DFT results

r2SCAN predicts that the MgCdZn3S5(11-20) surface (No. 160) (3.8 Å thick) (remark: doubtful: it includes the strain energy of another functional's geometry) has a surface energy of 0.41 J/m2.